First-principles data

gaseous InMe2(OMe) (name: methoxodimethylindium) was studied in binary-encounter-Bethe (BEB) theory on Hartree-Fock orbitals with an ωB97M-V threshold (remark: not checked against measurements), where its total EI cross section (70 eV) equals 14.4 Å², its total EI cross section (100 eV) equals 14.2 Å², its total EI cross section (200 eV) equals 11.6 Å², its total EI cross section (500 eV) equals 7.06 Å² and its total EI cross section (1000 eV) equals 4.35 Å².

gaseous Ni(OH)(acac) (name: (acetylacetonato)(hydroxo)nickel) was studied in binary-encounter-Bethe (BEB) theory on Hartree-Fock orbitals with an ωB97M-V threshold (remark: not checked against measurements; its ionization threshold is unsure; Hartree-Fock's electronic state may differ from DFT's), where its total EI cross section (70 eV) equals 16.7 Å², its total EI cross section (100 eV) equals 17.1 Å², its total EI cross section (200 eV) equals 14.8 Å², its total EI cross section (500 eV) equals 9.40 Å² and its total EI cross section (1000 eV) equals 5.91 Å².

Within binary-encounter-Bethe (BEB) theory on Hartree-Fock orbitals with an ωB97M-V threshold, gaseous SnCl2(NH2) (name: amidodichlorotin) (remark: not checked against measurements) is found to have a total EI cross section (70 eV) of 12.2 Å², a total EI cross section (100 eV) of 11.7 Å², a total EI cross section (200 eV) of 8.99 Å², a total EI cross section (500 eV) of 5.14 Å² and a total EI cross section (1000 eV) of 3.08 Å².

gaseous AsH2(OSiMe3) (name: (trimethylsiloxy)arsine) was studied in binary-encounter-Bethe (BEB) theory on Hartree-Fock orbitals with an ωB97M-V threshold (remark: not checked against measurements), where its total EI cross section (70 eV) equals 17.2 Å², its total EI cross section (100 eV) equals 16.6 Å², its total EI cross section (200 eV) equals 13.0 Å², its total EI cross section (500 eV) equals 7.55 Å² and its total EI cross section (1000 eV) equals 4.55 Å².

gaseous MoBr2(CO)3 (name: dibromotricarbonylmolybdenum) was studied in binary-encounter-Bethe (BEB) theory on Hartree-Fock orbitals with an ωB97M-V threshold (remark: not checked against measurements; Hartree-Fock's electronic state may differ from DFT's; a ground state's spin is unsure), where its total EI cross section (70 eV) equals 19.1 Å², its total EI cross section (100 eV) equals 18.8 Å², its total EI cross section (200 eV) equals 15.2 Å², its total EI cross section (500 eV) equals 9.13 Å² and its total EI cross section (1000 eV) equals 5.59 Å².

Within binary-encounter-Bethe (BEB) theory on Hartree-Fock orbitals with an ωB97M-V threshold, gaseous AlOBr (name: bromooxoaluminium) (remark: not checked against measurements) is found to have a total EI cross section (70 eV) of 8.27 Å², a total EI cross section (100 eV) of 7.93 Å², a total EI cross section (200 eV) of 6.18 Å², a total EI cross section (500 eV) of 3.57 Å² and a total EI cross section (1000 eV) of 2.15 Å².

gaseous SnH2(C2H4) (name: (ethylene)dihydridotin) was studied in binary-encounter-Bethe (BEB) theory on Hartree-Fock orbitals with an ωB97M-V threshold (remark: not checked against measurements), where its total EI cross section (70 eV) equals 10.6 Å², its total EI cross section (100 eV) equals 9.78 Å², its total EI cross section (200 eV) equals 7.25 Å², its total EI cross section (500 eV) equals 4.05 Å² and its total EI cross section (1000 eV) equals 2.41 Å².

gaseous TiCpCl2 (name: dichloro(cyclopentadienyl)titanium) was studied in binary-encounter-Bethe (BEB) theory on Hartree-Fock orbitals with an ωB97M-V threshold (remark: not checked against measurements; Hartree-Fock's electronic state may differ from DFT's), where its total EI cross section (70 eV) equals 19.7 Å², its total EI cross section (100 eV) equals 19.1 Å², its total EI cross section (200 eV) equals 15.1 Å², its total EI cross section (500 eV) equals 8.88 Å² and its total EI cross section (1000 eV) equals 5.38 Å².

Within binary-encounter-Bethe (BEB) theory on Hartree-Fock orbitals with an ωB97M-V threshold, gaseous InMe2Ph (name: dimethyl(phenyl)indium) (remark: not checked against measurements) is found to have a total EI cross section (70 eV) of 22.7 Å², a total EI cross section (100 eV) of 22.1 Å², a total EI cross section (200 eV) of 17.6 Å², a total EI cross section (500 eV) of 10.4 Å² and a total EI cross section (1000 eV) of 6.37 Å².

gaseous WF4(NH2) (name: amidotetrafluorotungsten) was studied in binary-encounter-Bethe (BEB) theory on Hartree-Fock orbitals with an ωB97M-V threshold (remark: not checked against measurements; Hartree-Fock's electronic state may differ from DFT's), where its total EI cross section (70 eV) equals 8.82 Å², its total EI cross section (100 eV) equals 9.48 Å², its total EI cross section (200 eV) equals 8.69 Å², its total EI cross section (500 eV) equals 5.73 Å² and its total EI cross section (1000 eV) equals 3.65 Å².

Within binary-encounter-Bethe (BEB) theory on Hartree-Fock orbitals with an ωB97M-V threshold, gaseous InCl2(OH2) (name: aquadichloroindium) (remark: not checked against measurements) is found to have a total EI cross section (70 eV) of 12.2 Å², a total EI cross section (100 eV) of 11.9 Å², a total EI cross section (200 eV) of 9.65 Å², a total EI cross section (500 eV) of 5.82 Å² and a total EI cross section (1000 eV) of 3.58 Å².

Within binary-encounter-Bethe (BEB) theory on Hartree-Fock orbitals with an ωB97M-V threshold, gaseous ZrCp2Me2 (name: bis(cyclopentadienyl)dimethylzirconium) (remark: not checked against measurements; Hartree-Fock's electronic state may differ from DFT's) is found to have a total EI cross section (70 eV) of 31.8 Å², a total EI cross section (100 eV) of 30.8 Å², a total EI cross section (200 eV) of 24.3 Å², a total EI cross section (500 eV) of 14.2 Å² and a total EI cross section (1000 eV) of 8.59 Å².

gaseous RuI(CO) (name: carbonyliodoruthenium) was studied in binary-encounter-Bethe (BEB) theory on Hartree-Fock orbitals with an ωB97M-V threshold (remark: not checked against measurements; Hartree-Fock's electronic state may differ from DFT's; a ground state's spin is unsure), where its total EI cross section (70 eV) equals 13.0 Å², its total EI cross section (100 eV) equals 12.4 Å², its total EI cross section (200 eV) equals 9.72 Å², its total EI cross section (500 eV) equals 5.71 Å² and its total EI cross section (1000 eV) equals 3.47 Å².

Within binary-encounter-Bethe (BEB) theory on Hartree-Fock orbitals with an ωB97M-V threshold, gaseous GeCl3(NMe2) (name: trichloro(dimethylamino)germane) (remark: not checked against measurements) is found to have a total EI cross section (70 eV) of 18.9 Å², a total EI cross section (100 eV) of 18.3 Å², a total EI cross section (200 eV) of 14.4 Å², a total EI cross section (500 eV) of 8.35 Å² and a total EI cross section (1000 eV) of 5.03 Å².

gaseous V(CF3)Cl3 (name: trichloro(trifluoromethyl)vanadium) was studied in binary-encounter-Bethe (BEB) theory on Hartree-Fock orbitals with an ωB97M-V threshold (remark: not checked against measurements; Hartree-Fock's electronic state may differ from DFT's), where its total EI cross section (70 eV) equals 14.7 Å², its total EI cross section (100 eV) equals 14.9 Å², its total EI cross section (200 eV) equals 12.6 Å², its total EI cross section (500 eV) equals 7.86 Å² and its total EI cross section (1000 eV) equals 4.88 Å².

Within binary-encounter-Bethe (BEB) theory on Hartree-Fock orbitals with an ωB97M-V threshold, gaseous WCl5(SMe2) (name: pentachloro(dimethyl sulfide)tungsten) (remark: not checked against measurements; its ionization threshold is unsure; Hartree-Fock's electronic state may differ from DFT's) is found to have a total EI cross section (70 eV) of 27.8 Å², a total EI cross section (100 eV) of 26.9 Å², a total EI cross section (200 eV) of 21.0 Å², a total EI cross section (500 eV) of 12.2 Å² and a total EI cross section (1000 eV) of 7.34 Å².

Within binary-encounter-Bethe (BEB) theory on Hartree-Fock orbitals with an ωB97M-V threshold, gaseous CuCl(PMe3) (name: chloro(trimethylphosphine)copper) (remark: not checked against measurements; its ionization threshold is unsure; Hartree-Fock's electronic state may differ from DFT's) is found to have a total EI cross section (70 eV) of 17.1 Å², a total EI cross section (100 eV) of 17.0 Å², a total EI cross section (200 eV) of 14.2 Å², a total EI cross section (500 eV) of 8.80 Å² and a total EI cross section (1000 eV) of 5.49 Å².

gaseous GeMe(vinyl) (name: methyl(vinyl)germanium) was studied in binary-encounter-Bethe (BEB) theory on Hartree-Fock orbitals with an ωB97M-V threshold (remark: not checked against measurements), where its total EI cross section (70 eV) equals 11.8 Å², its total EI cross section (100 eV) equals 11.2 Å², its total EI cross section (200 eV) equals 8.49 Å², its total EI cross section (500 eV) equals 4.82 Å² and its total EI cross section (1000 eV) equals 2.88 Å².

gaseous TiCl3(NH3) (name: amminetrichlorotitanium) was studied in binary-encounter-Bethe (BEB) theory on Hartree-Fock orbitals with an ωB97M-V threshold (remark: not checked against measurements; its ionization threshold is unsure; Hartree-Fock's electronic state may differ from DFT's), where its total EI cross section (70 eV) equals 15.4 Å², its total EI cross section (100 eV) equals 14.9 Å², its total EI cross section (200 eV) equals 11.8 Å², its total EI cross section (500 eV) equals 6.89 Å² and its total EI cross section (1000 eV) equals 4.17 Å².

Within binary-encounter-Bethe (BEB) theory on Hartree-Fock orbitals with an ωB97M-V threshold, gaseous RuH2(PF3)2 (name: dihydridobis(trifluorophosphine)ruthenium) (remark: not checked against measurements; Hartree-Fock's electronic state may differ from DFT's) is found to have a total EI cross section (70 eV) of 15.2 Å², a total EI cross section (100 eV) of 15.9 Å², a total EI cross section (200 eV) of 14.1 Å², a total EI cross section (500 eV) of 9.06 Å² and a total EI cross section (1000 eV) of 5.71 Å².

Within binary-encounter-Bethe (BEB) theory on Hartree-Fock orbitals with an ωB97M-V threshold, gaseous C6H5Cl (name: chlorobenzene) (remark: not checked against measurements) is found to have a total EI cross section (70 eV) of 15.1 Å², a total EI cross section (100 eV) of 14.7 Å², a total EI cross section (200 eV) of 11.6 Å², a total EI cross section (500 eV) of 6.78 Å² and a total EI cross section (1000 eV) of 4.11 Å².

Within binary-encounter-Bethe (BEB) theory on Hartree-Fock orbitals with an ωB97M-V threshold, gaseous Fe(CO)5 (name: pentacarbonyliron) (remark: not checked against measurements; its ionization threshold is unsure; Hartree-Fock's electronic state may differ from DFT's) is found to have a total EI cross section (70 eV) of 14.6 Å², a total EI cross section (100 eV) of 15.4 Å², a total EI cross section (200 eV) of 13.8 Å², a total EI cross section (500 eV) of 8.98 Å² and a total EI cross section (1000 eV) of 5.69 Å².

gaseous TiF2(OH) (name: difluoro(hydroxo)titanium) was studied in binary-encounter-Bethe (BEB) theory on Hartree-Fock orbitals with an ωB97M-V threshold (remark: not checked against measurements; Hartree-Fock's electronic state may differ from DFT's), where its total EI cross section (70 eV) equals 6.18 Å², its total EI cross section (100 eV) equals 6.61 Å², its total EI cross section (200 eV) equals 6.05 Å², its total EI cross section (500 eV) equals 3.99 Å² and its total EI cross section (1000 eV) equals 2.54 Å².

gaseous CH2ClI (name: chloroiodomethane) was studied in binary-encounter-Bethe (BEB) theory on Hartree-Fock orbitals with an ωB97M-V threshold (remark: not checked against measurements), where its total EI cross section (70 eV) equals 11.0 Å², its total EI cross section (100 eV) equals 10.3 Å², its total EI cross section (200 eV) equals 7.74 Å², its total EI cross section (500 eV) equals 4.35 Å² and its total EI cross section (1000 eV) equals 2.59 Å².

gaseous As(SiH3)2 (name: bis(silyl)arsenic) was studied in binary-encounter-Bethe (BEB) theory on Hartree-Fock orbitals with an ωB97M-V threshold (remark: not checked against measurements), where its total EI cross section (70 eV) equals 12.8 Å², its total EI cross section (100 eV) equals 11.7 Å², its total EI cross section (200 eV) equals 8.51 Å², its total EI cross section (500 eV) equals 4.66 Å² and its total EI cross section (1000 eV) equals 2.74 Å².

Within binary-encounter-Bethe (BEB) theory on Hartree-Fock orbitals with an ωB97M-V threshold, gaseous AlCl2(dmae) (name: dichloro(2-dimethylaminoethoxo)aluminium) (remark: not checked against measurements) is found to have a total EI cross section (70 eV) of 21.3 Å², a total EI cross section (100 eV) of 20.9 Å², a total EI cross section (200 eV) of 16.7 Å², a total EI cross section (500 eV) of 9.86 Å² and a total EI cross section (1000 eV) of 5.98 Å².

gaseous InMe2(OAc) (name: (acetato)dimethylindium) was studied in binary-encounter-Bethe (BEB) theory on Hartree-Fock orbitals with an ωB97M-V threshold (remark: not checked against measurements), where its total EI cross section (70 eV) equals 16.2 Å², its total EI cross section (100 eV) equals 16.2 Å², its total EI cross section (200 eV) equals 13.5 Å², its total EI cross section (500 eV) equals 8.28 Å² and its total EI cross section (1000 eV) equals 5.12 Å².

Within binary-encounter-Bethe (BEB) theory on Hartree-Fock orbitals with an ωB97M-V threshold, gaseous Ti(MeCp)Br3 (name: tribromo(methylcyclopentadienyl)titanium) (remark: not checked against measurements; Hartree-Fock's electronic state may differ from DFT's) is found to have a total EI cross section (70 eV) of 27.1 Å², a total EI cross section (100 eV) of 26.0 Å², a total EI cross section (200 eV) of 20.2 Å², a total EI cross section (500 eV) of 11.7 Å² and a total EI cross section (1000 eV) of 7.06 Å².

Within binary-encounter-Bethe (BEB) theory on Hartree-Fock orbitals with an ωB97M-V threshold, gaseous Cu(OAc) (name: (acetato)copper) (remark: not checked against measurements; its ionization threshold is unsure; Hartree-Fock's electronic state may differ from DFT's) is found to have a total EI cross section (70 eV) of 9.84 Å², a total EI cross section (100 eV) of 10.3 Å², a total EI cross section (200 eV) of 9.23 Å², a total EI cross section (500 eV) of 6.15 Å² and a total EI cross section (1000 eV) of 3.96 Å².

gaseous CClBr2 (name: dibromochloromethyl radical) was studied in binary-encounter-Bethe (BEB) theory on Hartree-Fock orbitals with an ωB97M-V threshold (remark: not checked against measurements), where its total EI cross section (70 eV) equals 12.3 Å², its total EI cross section (100 eV) equals 11.7 Å², its total EI cross section (200 eV) equals 8.96 Å², its total EI cross section (500 eV) equals 5.09 Å² and its total EI cross section (1000 eV) equals 3.05 Å².

Within binary-encounter-Bethe (BEB) theory on Hartree-Fock orbitals with an ωB97M-V threshold, gaseous PBr3 (name: phosphorus tribromide) (remark: not checked against measurements) is found to have a total EI cross section (70 eV) of 14.6 Å², a total EI cross section (100 eV) of 13.6 Å², a total EI cross section (200 eV) of 10.2 Å², a total EI cross section (500 eV) of 5.69 Å² and a total EI cross section (1000 eV) of 3.38 Å².

Within binary-encounter-Bethe (BEB) theory on Hartree-Fock orbitals with an ωB97M-V threshold, gaseous WCl2Br3 (name: tribromodichlorotungsten) (remark: not checked against measurements; its ionization threshold is unsure; Hartree-Fock's electronic state may differ from DFT's) is found to have a total EI cross section (70 eV) of 21.4 Å², a total EI cross section (100 eV) of 20.4 Å², a total EI cross section (200 eV) of 15.6 Å², a total EI cross section (500 eV) of 8.92 Å² and a total EI cross section (1000 eV) of 5.34 Å².